Task: estimate the r2SCAN ΔSCF on r2SCAN+rVV10 geometries result for a Cl atom (bonded to Ga) of intact adsorbed GaCl on clean Cu(111) (coverage = 1.14/nm2) (remark: its lab check passed, but had no case like this).
Answer: Cl 2p3/2 core-level binding energy (CLBE, Fermi-level reference, aligned to one measured peak) 198.53 eV

Q: What does PBEsol ΔSCF on r2SCAN+rVV10 geometries give for a Cl atom (bonded to Hf; one of 4 alike) of intact adsorbed HfCl4 on Si3N4 (amorphous, 4.3 NH2 + 4.3 NH per nm²) (coverage = 0.86/nm2) (remark: its lab check passed, but had no case like this; one small patch, and a learned potential made the glass; the surface is metastable, as it has a lower form)?
A: The Cl 2p3/2 core ionization energy (relative to the vacuum level of the surface with no adsorbate, calibrated using one experimental peak) is 202.43 eV.

Task: estimate the HSE06 ΔSCF on r2SCAN+rVV10 geometries result for a Cl atom (bonded to Si of the surface; Cl-surface Si 2.07 Å) of reacted Cl2 (split into 2 × Cl (on Si)) on Si(100)-(2×1), with one Cl on each dimer atom (coverage 0.85 per nm²) (remark: other products may be lower).
Answer: Cl 2p3/2 core ionization energy (relative to the vacuum level of the surface with no adsorbate, calibrated using one experimental peak) 204.95 eV

Task: estimate the RPBE ΔSCF on r2SCAN+rVV10 geometries result for a Cl atom (in Cl4Nb; bonded to Nb, and to Rh of the surface; one of 3 alike) of reacted NbCl5 (split into Cl4Nb (on Rh) and Cl (on Rh)) on clean Rh(111) (coverage = 1.01/nm2) (remark: its lab check passed, but had no case like this; other products may be lower).
Answer: Cl 2p3/2 core-level binding energy (CLBE, Fermi-level reference, aligned to one measured peak) 198.50 eV